Simulation summary

LDA run on Zr2VN3 in P-3m1, (10-10) surface, 5.4 Å film (remark: doubtful) finished: conduction band minimum below the vacuum level = 3.5 eV
PBEsol run on SiO2 in I-4, (110) surface, 18.8 Å film finished: conduction band minimum below the vacuum level = 4.4 eV; vs measured: SiO2 (phase not stated): electron affinity 0.9 eV
PBE run on rhombohedral Ga2NAs in R3m, (11-20) surface, 7.1-Å-thick slab finished: conduction band minimum below the vacuum level = 4.4 eV
PBE0@PBE run on tetragonal ordered Hf0.5Zr0.5O2 in I41/a, (110) surface, 5.4-Å-thick slab finished: conduction band minimum below the vacuum level = 1.3 eV
PBEsol run on beta-Si3N4 in P63/m, (0001) surface, 7.3 Å film finished: conduction band minimum below the vacuum level = 4.0 eV; vs measured: Si3N4 (amorphous): electron affinity 2.1 eV
PBE+D3 run on BiSnSbTe4, neutral vacant tellurium site (next to 3 Sb and 3 Sn) in a sheet, simulation box of 28 atoms finished: conduction band minimum below the vacuum level = 4.1 eV
PBEsol run on LiNbS3 in R3c, (11-20) surface, 6.3 Å film finished: conduction band minimum below the vacuum level = 5.0 eV
r2SCAN+D3(BJ) run on monoclinic In6Te2Se3S in Cm, free-standing 2D crystal, layer count 2 finished: conduction band minimum below the vacuum level = 4.3 eV
r2SCAN run on trigonal PtK2F6 in P-3m1, (10-10) surface, 15.3-Å-thick slab finished: conduction band minimum below the vacuum level = 3.4 eV
PBE run on γ-AlH3, (010) surface, 7.3-Å-thick slab (remark: doubtful: the cells may differ in a second way, such as a distortion that only some of them made, so their differences needn't come from the stated change) finished: conduction band minimum below the vacuum level = 4.4 eV
PBE+D3(BJ) run on romarchite (SnO), free-standing 2D crystal, 1 layer thick finished: conduction band minimum below the vacuum level = 2.4 eV; vs measured: SnO (P4/nmm): electron affinity 3.8 eV (printed film about 4 nm thick, UPS)
PBEsol run on Sc2TaNbO8 in Immm, (001) surface, 3.4 Å film finished: conduction band minimum below the vacuum level = 4.3 eV